DFT results

According to r2SCAN, LiCe4Ge4 (Pnma) has a mean atoms-in-molecules (AIM) basin volume for Li of 4.2 Å^3, a mean atoms-in-molecules (AIM) basin volume for Ce of 24.1 Å^3 and a mean atoms-in-molecules (AIM) basin volume for Ge of 32.5 Å^3.